Simulation summary

According to rev-vdW-DF2, atomic I adsorbed on Si-terminated ZrSi2(021) (axes c < a < b) (remark: this method missed its lab check) has an adsorption energy (negative if bound) of -3.02 eV and a formation energy (against HI(g) and H2(g)) of -1.89 eV. According to ωB97M-V//r2SCAN+rVV10, ClF3/m-HfO2(-111) (clean surface) (molecular adsorption, coverage 0.76 nm⁻²) (remark: not checked against measurements; at best metastable, as a reacted form is lower in r2SCAN+rVV10) has an adsorption energy (negative if bound) of -1.32 eV. At the rev-vdW-DF2//r2SCAN+rVV10 level, Ge(OMe)4 adsorbed on hydroxylated α-Al2O3(0001), with 15.3 bridging OH per nm² (molecular adsorption, coverage 0.73 nm⁻²) (remark: not checked against measurements) shows an adsorption energy (negative if bound) of -0.87 eV. At the RPBE//rev-vdW-DF2 level, Mo(C6H6)2 adsorbed on Si-terminated tetragonal MoSi2(112) precovered with 15.7 Si per nm² (1.65 nm² cell) (remark: the same calculation in rev-vdW-DF2 missed its lab check on clean surfaces; the search may have missed a lower arrangement of the layer; the layer is metastable) shows an adsorption energy (negative if bound) of -0.10 eV and a change in adsorption energy from the clean surface (positive if weaker) of -0.25 eV. According to r2SCAN+rVV10, CoCp2 adsorbed on Mo(110), with half a layer of O in threefold hollows (2×1) (molecular adsorption, coverage 0.89 nm⁻²) (remark: not checked against measurements) has an adsorption energy (negative if bound) of -1.36 eV. According to r2SCAN+rVV10//rev-vdW-DF2, chd adsorbed on Al-terminated γ-TiAl(110) (chd: 1,3-cyclohexadiene) (remark: the same calculation in rev-vdW-DF2 missed its lab check; the slab's lower magnetic state isn't used) has an adsorption energy (negative if bound) of -0.67 eV and a formation energy (against CH4(g) and H2(g)) of 6.73 eV. According to r2SCAN+rVV10, Hf(OMe)4 adsorbed on hydroxylated anatase TiO2(001), with 4.7 terminal OH per nm² (coverage 0.78 per nm², intact) (remark: not checked against measurements; the real surface's reconstruction is left out; counts from the monomer, though the vapour can be largely dimers) has an adsorption energy (negative if bound) of -2.80 eV. According to rev-vdW-DF2, SiHF3/δ-Ni2Si(100) (Ni-terminated, axes b < a < c) (remark: this method missed its lab check; some starts fell apart, so it may be short-lived) has an adsorption energy (negative if bound) of -1.04 eV and a formation energy (against HF(g), SiH4(g) and H2(g)) of -4.95 eV. At the RPBE-D3//r2SCAN+rVV10 level, SiH2(NHtBu)2 adsorbed on dried amorphous SiO2, with strained, exposed Si and 1.4 free OH per nm² (molecular adsorption, coverage 0.69 nm⁻²) (remark: the same calculation in r2SCAN+rVV10 missed its lab check; one small patch, and a learned potential made the glass; the surface is metastable, as it has a lower form) shows an adsorption energy (negative if bound) of -1.78 eV. At the ωB97M-V//r2SCAN+rVV10 level, GaEt3 adsorbed on amorphous Si3N4 with 4.3 NH2 and 4.3 NH per nm² (molecular adsorption, coverage 0.86 nm⁻²) (remark: not checked against measurements; one small patch, and a learned potential made the glass; the surface is metastable, as it has a lower form) shows an adsorption energy (negative if bound) of -1.41 eV. At the rev-vdW-DF2 level, CO adsorbed on Ru(0001) precovered with 5.9 Cl per nm² (1.02 nm² cell) (remark: this method missed its lab check on clean surfaces) shows an adsorption energy (negative if bound) of -1.96 eV and a change in adsorption energy from the clean surface (positive if weaker) of 0.07 eV. At the r2SCAN+rVV10//rev-vdW-DF2 level, NO adsorbed on Si-terminated CoSi2(111) (remark: the same calculation in rev-vdW-DF2 missed its lab check) shows an adsorption energy (negative if bound) of -1.70 eV and a formation energy (against NH3(g), H2O(g) and H2(g)) of 2.76 eV.